DFT results

## silicon nitride (Si<sub>3</sub>N<sub>4</sub>) in P6<sub>3</sub>/m, #176, O<sub>i</sub> migration, β-phase, neutral
HSE06 results
migration barrier (along [0 0 1]): 1.34 eV

## hafnia (HfO<sub>2</sub>), O diffusion via vacancies, polar orthorhombic, +2 charge state
RPA+ on HSE06's orbitals results
remark: not checked against measurements
migration barrier (one hop, over the shortest distance, 2.52 Å): 0.59 eV

## sodium hydride (NaH), Na diffusion via vacancies, rock-salt, -1 charge state
RPA+ on HSE06's orbitals results
migration barrier (one hop, over the shortest distance, 3.39 Å): 0.48 eV

## aluminum arsenide (AlAs), Ge<sub>i</sub> migration, zinc-blende, neutral
r2SCAN results
migration barrier (in all three dimensions): 0.68 eV

## SiC in F-43m, Fe migration by the interstitial mechanism, 3C, charge +2
r2SCAN results
remark: At the highest saddle the closed shell isn't the lowest electronic state; If the spin changes on the way, to 4 unpaired electrons, the barrier in r2SCAN could be as low as 2.76 eV; If the spin changes on the way, to 4 unpaired electrons, the barrier in HSE06 could be as low as 2.55 eV; If the spin changes on the way, to 2 unpaired electrons, the barrier in r2SCAN in the smaller cell could be as low as 2.86 eV
migration barrier (in all three dimensions): 3.44 eV

## aluminum oxide (Al<sub>2</sub>O<sub>3</sub>) in C2/m, #12, Al-vacancy-assisted migration of Al-site Si, θ-phase, -2 charge state
r2SCAN results
migration barrier (along [0 1 0]): 3.35 eV
top of the highest hop in which the guest moves: 3.35 eV
upper bound on the migration barrier (within the (1 0 0) plane): 3.68 eV
upper bound on the migration barrier (in all three dimensions): 3.79 eV

## GaN, Ge migration by the vacancy mechanism, wurtzite, on Ga's site, paired with a vacancy of Ga, charge -2
r2SCAN results
remark: this method missed its lab check
migration barrier (within the (0 0 1) plane): 2.58 eV

## In2O3, Ca migration by the interstitial mechanism, bixbyite, charge +2
RPA+ on HSE06's orbitals results
remark: this method missed its lab check
migration barrier (in all three dimensions): 1.45 eV